Simulation summary

Within DFT-LDA, a (110)-oriented Hg2K surface (Imma, #74) (slab thickness = 10.8 Å) (remark: doubtful) is found to have a DOS within ~0.2 eV of E_F of 0.476 states/eV per atom. copper (Cu) was studied in revPBE, where its DOS within ~0.2 eV of E_F equals 0.308 states/eV per atom and its Fermi-surface average of v_F equals 10.76 10⁵ m/s. The (10-11) surface of ferric oxide (Fe2O3) (R-3c, #167) (slab thickness = 5.8 Å) was studied in GGA-PBEsol (remark: doubtful: the average over energy may be far from the value at the Fermi level itself, and can even change the other way), where its DOS within ~0.2 eV of E_F equals 0.769 states/eV per atom. BaSrSn2O4 (P21) was studied in WC, where its calculated bandgap energy equals 1.62 eV. Within GGA-PBE, Pd3Fe (Pmmm, #47) is found to have a lowest zone-center optical phonon frequency (negative if imaginary) of 90.55 cm-1. a (11-20)-oriented GeSnC2 surface (R3m, #160) (slab thickness = 5.1 Å) was studied in GGA-PBEsol, where its calculated bandgap energy equals 0.00 eV. Experimentally, C (Fd-3m) has a = 3.567 Å (diamond, 298 K, recovered after high-pressure laser heating, powder XRD) and a density of 3.5 g/cm³ (diamond, 300 K). C (Fd-3m) was studied in GGA-PBE, where its a equals 3.573 Å, its crystal density equals 3.497 g cm⁻³, its average nearest-neighbour interatomic distance equals 1.547 Å and its minimum pair distance r_min (H atoms omitted) equals 1.547 Å. a (010)-oriented SnSi5 surface (Imm2, #44) (17.8 Å thick hydrogen-passivated film) was studied in GGA-PBE (remark: doubtful: it includes the strain energy of another functional's geometry), where its surface formation energy with respect to the bulk and H2 molecules equals 0.147 J/m^2. Within r²SCAN, a neutral oxygen vacancy defect (next to 6 Zn) in Zn3MgO4 (Pm-3m, #221) (supercell of 32 atoms) is found to have an average outward relaxation of the first-neighbor shell around the defect of -0.078 Å and a maximum displacement of a host atom from its unrelaxed position of 0.078 Å. a (010)-oriented CoFeB2 surface (Pmc2_1, #26) (slab thickness = 3.9 Å) was studied in GGA-PBE, where its net spin moment equals 0.81 Bohr magnetons per atom. Ga5P3As2 (R3m, #160) was studied in PET-OMAD-S+D3(BJ) (machine-learned potential), where its atomic volume equals 20.5 A^3/atom. zinc-blende aluminum phosphide (F-43m, #216) was studied in DFT-LDA, where its atomic volume equals 20.2 A^3/atom. Within GGA-PBEsol, Ta substituting for Zr (site 2 of 2) in Zr2Ti2Mg3Cd (I4mm) (10% Ta) is found to have a DOS within ~0.4 eV of E_F of 0.728 states/eV per atom. Within DFT-LDA, a (11-20)-oriented β-diniobium nitride surface (slab thickness = 5.2 Å) is found to have an E_surf of 3.35 J/m^2. Within GGA-PBE, Al6NbTi (Cmmm, #65) is found to have an a of 5.440 Å, a unit-cell parameter b of 8.644 Å and a unit-cell parameter c of 5.440 Å. β-HfNBr (R-3m) was studied in HSEsol, where its calculated bandgap energy equals 2.72 eV.